compound; symmetry; system; lab value; functional; calculated band gap Eg [eV]
monoclinic ordered GaP0.4As0.4Sb0.2; Cm, no. 8; +2% (001) biaxial strain, out-of-plane dimension fixed; -; HSE06@PBE; 1.03
Mg3ZnO4; P4/mmm; -3.6% uniaxial strain along [001], other dimensions held; -; GW (G0W0 from PBE); 4.84
rhombohedral ordered Ga0.75Al0.25N; R-3m, no. 166; under biaxial strain of +1.5% in the (0001) plane; Ga0.75Al0.25N (alloy, amorphous): optical gap 4.1 eV (film, from transmission cutoff near 300 nm, UV-visible transmission); r2SCAN+D3(BJ); 1.43
trigonal ordered Ge0.5Si0.5O2; P321, no. 150; under biaxial strain of +2% in the (0001) plane; -; r2SCAN meta-GGA; 4.49